- Si₂H₆* dissociation into SiH₃SiH₂* + H* on the Ru(0001) surface at an acac coverage of 2.5 nm⁻², 1.59 nm² cell, acac: acetylacetonate: harmonic transition-state theory on r2SCAN+rVV10//rev-vdW-DF2 (remark: the same calculation in rev-vdW-DF2 missed its lab check on clean surfaces' barriers; an adsorbate has partly split) log10 of the backward rate constant in s⁻¹ (300 °C, per site at unit coverages) 13.1
- Si₂H₆* dissociation to 2 SiH₃* on Mo(110) pre-covered with 3.6 Br atoms/nm², slab area 1.12 × 10⁻¹⁴ cm² per cell: harmonic transition-state theory on RPBE//rev-vdW-DF2 (remark: an adsorbed state may be short-lived; the barrier may be far too high, as the path may not begin at the reactant's lowest pose; only an estimate, as no saddle converged) log10 of the backward rate constant in s⁻¹ (300 °C, per site at unit coverages) 4.6